According to HISS, a B(i) center in monoclinic HfO2 in P21/c (spin-polarized, total moment 0 μB at charge state +3 and 1 μB at charge state +2, not the lowest-energy structure but a metastable one at charge state +3) (remark: one charge is never the lowest (negative U); such values missed their lab check) has a vertical excitation energy from the defect level to the CBM, initial charge state +2 of 4.07 eV.

According to DD-r2SCAN, a W(Ga) center in β-Ga2O3 in C2/m (gallium site having 6 oxygen neighbours, mean distance 2.00 Å, excess of spin-up over spin-down worth 2 μB at charge +1 and 3 μB at charge 0) (remark: such values missed their lab check) has a vertical excitation energy from the defect level to the CBM, initial charge state 0 of 1.99 eV.